compound	case	functional	remark	E_form, charge state +1 [eV]
self-trapped holes (a peroxide at charge +2) in amorphous In-Zn oxide (In:Zn = 1:3)	on atoms within a few Å of an O site at the top of the valence band, originally bonded to Zn at 1.93 Å, Zn at 2.03 Å, In at 2.09 Å, Fermi level at the conduction band minimum, against the perfect film	hybrid DFT (HSE06)	a learned potential made the glass; not checked against measurements, and a related check on crystals missed; a single hole may be bound too weakly; one site in one model	1.06